First-principles data

We ran harmonic transition-state theory on rev-vdW-DF2 on the reaction RhCl3* → RhCl2* + Cl* on Al/Rh-terminated RhAl(110) precovered with 3.0 CH3CH(CH2)CH3 per nm² (1.01 nm² cell) (remark: this method missed its lab check on clean surfaces' barriers; the layer rearranges into a higher form than its reference, and a lower one may exist; an adsorbed state may be short-lived; it may split as it lands; may be too fast, as any rise to the separated fragments isn't counted) and found that its log10 of the forward rate constant in s⁻¹ (200 °C) is 10.8, its log10 of the forward rate constant in s⁻¹ (300 °C) is 11.2 and its log10 of the forward rate constant in s⁻¹ (400 °C) is 11.4.

We ran HSE06 on r2SCAN geometries on an O atom (neighbours Zn at 1.90 Å (which has 4 O), Zn at 1.95 Å (4 O), Zn at 1.97 Å (4 O), Zn at 2.10 Å (4 O); 3.32 Å from the defect) at an O vacancy with one H 2.2 Å away (charge 0; as H on metal; the missing O was bonded to 4 Zn; the metals nearest to the vacant site are Zn at 1.5 Å, Zn at 2.3 Å, Zn at 2.9 Å, Zn at 3.1 Å and Zn at 3.2 Å) in amorphous 1:1:4 indium-gallium-zinc oxide (remark: not checked against measurements; a learned potential made the glass; it may ionize in a larger cell; this form is never the stable one in HSE06) and found that its isotropic ¹⁷O hyperfine coupling is -48.6 MHz, its principal ¹⁷O hyperfine value (smallest in size) is -42.4 MHz, its principal ¹⁷O hyperfine value (middle in size) is -42.6 MHz and its principal ¹⁷O hyperfine value (largest in size) is -60.9 MHz.

We ran RPBE on rescaled r2SCAN geometries on a free-standing 1.51 nm diameter [001] nanowire of TiSi2 in Cmcm (45 atoms per repeat, as Ti15Si30, 300 K, current along the wire) (remark: not checked against measurements) and found that its ballistic conductance is 5.65 G₀, its ballistic conductance per cross-sectional area is 0.240 ×10¹⁵ S/m², its ratio to the bulk's ballistic conductance per area is 0.656, its ratio to the bulk's conductivity (at the same constant relaxation time) is 0.320 and its share of the ballistic conductance in the majority spin channel is 51 %.

When Cr migration by the vacancy mechanism in V2N in P-31m (on V's site, paired with a vacancy of V) is calculated with RPBE on r2SCAN geometries (remark: the same calculation in r2SCAN missed its lab check), the activation energy of diffusion at a fixed vacancy concentration is 2.29 eV.

We ran r2SCAN ΔSCF on an added Al atom (bonded to 2 O at 1.71 to 1.84 Å and 2 N at 1.90 to 1.91 Å; 1.0 Å outside the electrode's outer plane) at Al on Ti's site (1.0 Å outside the electrode's outer plane) in a stack of monoclinic ZrO$_{2}$(010) slab contacted on both sides by TiN(001), with a surplus of 5.5 O atoms nm⁻² (remark: atoms' shifts narrowly missed their lab check; one small model of the interface; atoms move off their sites; the oxide's binding energies are probably too high) and found that its core-level Al 2p binding energy (from the Fermi level, calibrated to one measured line) is 73.83 eV.

When the reaction O-AlMeCl* + N2O → O-AlCl(OMe)* + N2 (oxidant's insertion; following O-H* + AlMe2Cl → O-AlMeCl* + CH4; the grafted Al is bonded to one O and one OH of the surface) on α-cristobalite SiO$_{2}$(101) with a single-silanol density of 4.9 nm⁻² (A$_{cell}$ = 1.63 nm²) is calculated with transition-state theory on HSE06-D3(BJ)//r2SCAN+rVV10 (remark: not checked against measurements), the log10 of the rate of crossing the barrier in s⁻¹ (from the gas at 1 Torr, per free site, 100 °C) is -21.0, the log10 of the rate of crossing the barrier in s⁻¹ (from the gas at 1 Torr, per free site, 200 °C) is -16.0, the log10 of the rate of crossing the barrier in s⁻¹ (from the gas at 1 Torr, per free site, 300 °C) is -12.7, the log10 of the rate of crossing the barrier in s⁻¹ (from the gas at 1 Torr, per free site, 400 °C) is -10.4, the log10 of the rate constant of crossing the barrier in s⁻¹ (from the adsorbed state, 100 °C) is -14.2 and the log10 of the rate constant of crossing the barrier in s⁻¹ (from the adsorbed state, 200 °C) is -8.5.

We ran r²SCAN on an ordered alloy with Si substituting for 1 of 8 Ga atoms in GaAs in F-43m, cubic (charge-neutral Ga$_{7}$SiAs$_{8}$ cell with F-43m symmetry, sheared on the (111) plane in the [11-2] direction, remaining stresses relaxed to zero) (remark: on a coarse k-mesh that may miss the band edges) and found that its band gap (from the highest filled to the lowest empty level, so zero if the guest adds carriers, at r2SCAN's highest stress) is 0.00 eV.

We ran PBEsol on HSE06 geometries on Mg$_{\mathrm{In}}$–Va$_{\mathrm{P}}$ in zincblende InP (charge +1, spin 1/2, about C3v symmetry, nucleus: P with 4 In at 2.52 to 2.59 Å, 2.52 Å from the atom with the most spin, mean of 6 alike) (remark: this charge is never the stable one; the isotropic part lacks core polarization; in a test radical the isotropic part was over 25% off the all-electron value) and found that its isotropic ³¹P hyperfine coupling a is 9.66 MHz and its axial ³¹P hyperfine coupling b (A∥ = a + 2b) is 5.15 MHz.

When a Ti atom (bonded to 2 C at 2.19 to 2.21 Å, 3 Al at 2.64 to 2.93 Å and 1 Hf at 3.23 Å; bonded to the added C; in the electrode's outer plane) at C on O's site (1.5 Å outside the electrode's outer plane) in a stack of monoclinic HfO$_{2}$(001) film with Ti$_{3}$AlC(001) top and bottom electrodes is calculated with PBEsol ΔSCF on r2SCAN geometries (remark: atoms' shifts narrowly missed their lab check; one small model of the interface; atoms move off their sites; the stack's own moments are left out), the core-level Ti 2p binding-energy shift (relative to the same atom without the defect) is -0.21 eV, the initial-state part of the Ti 2p shift (relative to the same atom without the defect) is -0.28 eV and the final-state (screening) part of the Ti 2p shift (relative to the same atom without the defect) is 0.07 eV.

We ran r2SCAN ΔSCF on r2SCAN+rVV10 geometries on a C atom (in a molecule with no bond to the surface; bonded to H and 2 C; one of 2 alike) of intact adsorbed pyrrole on bare Cu(111) (coverage 1.14 per nm²) (remark: its lab check passed, but had no case like this; a charge-transfer final state, so the main line may lie higher) and found that its core-level C 1s binding energy (from the Fermi level, calibrated to one measured line) is 284.60 eV.

When the gas-phase dissociation ZrH(vinyl)3 → ZrH(vinyl)2 + C2H3 is calculated with B2GP-PLYP-D3(BJ)//ωB97X-D3(BJ) (remark: not checked against measurements), the bond dissociation energy at 0 K is 3.52 eV.

We ran transition-state theory on RPBE with PBEsol's prefactor on a single W adatom on one layer of pseudomorphic Ir on Rh(111) (remark: not checked against measurements; the added element's arrangement is assumed) and found that its rate per path of hopping in the easiest direction (25 °C) is 500 s⁻¹, its rate per path of hopping in the easiest direction (100 °C) is 46000 s⁻¹, its rate per path of hopping in the easiest direction (250 °C) is 8.1e+06 s⁻¹ and its rate per path of hopping in the easiest direction (400 °C) is 1.4e+08 s⁻¹.

We ran HSE on V_O + H near the interface of o-Hf$_{0.5}$Zr$_{0.5}$O$_{2}$(100) on amorphous Al$_{2}$O$_{3}$ (distance from interface 1 into the amorphous Al$_{2}$O$_{3}$: 0.7 Å) (remark: one site in one model; a metastable level; the passivant doesn't stay bonded at the defect; this method missed its lab check) and found that its transition level above valence band of orthorhombic Hf0.5Zr0.5O2 (+2/+1) is 1.45 eV.

We ran HSE06-D3(BJ)//r2SCAN+rVV10 on the reaction O-H* + Zr(OtBu)4 → O-Zr(OtBu)3* + tBuOH (first ligand exchange) on hydroxylated monoclinic ZrO2(-111), with 4.5 bridging OH per nm² (1.33 nm² cell) (remark: not checked against measurements; includes a rearrangement of the surface) and found that its adsorption energy before reaction (negative if bound) is -3.04 eV.

When zinc blende ZnO with Zr on 2.08% of the cation sites and compensating vacancies on 2.08% of the cation sites (stress-free, one quasi-random Zn46ZrO48 cell) is calculated with DFT-LDA (remark: not checked against measurements), the lattice constant a is 4.501 Å.

When aqueous scission of the Si-Si bond in SiHF-Si by OH⁻ together with N(CH$_{3}$)$_{4}$⁺ on the edge of a 10-atom silicon cage terminated with H, a cluster model of Si (100) (microsolvated by 3 additional H2O, c(preassociated etchant) = 1 mol/L, associative path) is calculated with PBE0-D3(BJ)/SMD//B3LYP-D4 (remark: this method missed its lab check; rough, as its top isn't a saddle), the Gibbs energy barrier at 25 °C (largest rise from the reactants or any minimum reached first) is 30.1 kJ/mol and the log10 of the Eyring rate per bond in s⁻¹ (25 °C, 1 mol/L of preassociated etchant) is 7.5.

We ran HSE06 on r2SCAN+rVV10 geometries on wurtzite GaN co-doped with Mg (8.33% of cation sites) and Ta (4.17% of cation sites) (no applied stress, one quasirandom Ga$_{42}$Mg$_{4}$Ta$_{2}$N$_{48}$ supercell, single-domain homogeneous reversal by way of the h-BN-type structure) and found that its theoretical band gap (at the transition state) is 2.66 eV.

When the reaction Ga(CH3)2* → GaCH3* + CH3* (decomposition of an adsorbed fragment; the group's CH3 moves to a surface In atom that is bonded to its site, and its Ga atom bonds to a surface As atom that is two bonds from its site) at two bonded surface atoms (In-CH3 and As-Ga(CH3)2) on otherwise clean InAs(110) (1.57 nm² cell) is calculated with transition-state theory on r2SCAN+rVV10 (remark: this method missed its lab check on barriers), the log10 of the rate constant of crossing the barrier in s⁻¹ (400 °C) is 5.5, the log10 of the rate constant of crossing the barrier in s⁻¹ (550 °C) is 6.8 and the log10 of the rate constant of crossing the barrier in s⁻¹ (700 °C) is 7.8.

When N on O's site next to a vacancy of Mg in MgO in Fm-3m (charge +1, spin 1, about Cs symmetry, nucleus: O with 1 N at 1.30 Å and 4 Mg at 2.16 to 2.45 Å, 1.3 Å from the atom with the most spin) is calculated with r2SCAN on HSE06 geometries, the quadrupole coupling eQVzz/h of ¹⁷O is -9.90 MHz and the net spin on the atom (in its Voronoi cell) is 0.351 electrons.

We ran optB88-vdW//rev-vdW-DF2 on the reaction Ru(Me-amd)2(CO)2* → Ru(Me-amd)(CO)2* + Me-amd* on Ru(0001) precovered with 5.0 H per nm² (1.59 nm² cell, Me-amd: N,N'-dimethylacetamidinate) (remark: the same calculation in rev-vdW-DF2 missed its lab check on clean surfaces' barriers; the search may have missed a lower arrangement of the layer; the clean surface was searched harder than the layer) and found that its energy of the transition state less that on the clean surface, both relative to the gas is 0.34 eV.

We ran DFT-LDA on vacancy-compensated La-doped ZnO in the layered hexagonal phase, kept flat, with 4.17% La and 2.08% vacancies per cation site (fully relaxed Zn$_{45}$La$_{2}$O$_{48}$ supercell, one special quasi-random structure) (remark: not checked against measurements) and found that its energy relative to the wurtzite phase is 129.2 meV per formula unit.

We ran rev-vdW-DF2 on an ordered monolayer of the phosphonic acid C4H11O3P (R-PO(OH)2 → RPO3H* + ½ H2, R = butyl) on adsorbate-free Pd(111) surface (Γ = 3.81 molecules nm⁻², 1/cell) (remark: not checked against measurements; r2SCAN+rVV10's magnetism here may be an artefact) and found that its reaction energy per molecule (from the uncoated surface and the gas, negative if favourable) is -1.29 eV, its reaction energy per area (from the uncoated surface and the gas, negative if favourable) is -4.9 eV/nm² and its work function of the uncoated surface is 5.60 eV.

When Zn$_{\mathrm{Al}}$–Zn$_{\mathrm{Al}}$ in w-AlN (charge +1, spin 3/2, about Cs symmetry, nucleus: Al with 4 N at 1.86 to 1.89 Å, 1.89 Å from the atom with the most spin) is calculated with r2SCAN on HSE06 geometries, the quadrupole coupling eQVzz/h of ²⁷Al is -4.38 MHz and the net spin on the atom (in its Voronoi cell) is -0.004 electrons.

We ran RPBE on rescaled PBEsol geometries on the B step (close-packed, with a triangular microfacet) on the (111) surface of CoSi2 (fluorite structure, unreconstructed, one layer high) (remark: the same calculation in r2SCAN+rVV10 missed its lab check) and found that its step formation energy per length (extrapolated to an isolated step from terraces 4.3 to 14.1 Å wide) is 131.9 meV/Å.